trigonal Zn7MgS5Se3 (P3m1, No. 156) | PET-OMat-S+D3(BJ) (machine-learned potential) | GH 28.26 GPa | polycrystalline Young's modulus (Hill) 74.49 GPa | elastic modulus C11 109.0 GPa | elastic modulus C12 51.95 GPa | elastic modulus C13 41.12 GPa | elastic modulus C33 127.6 GPa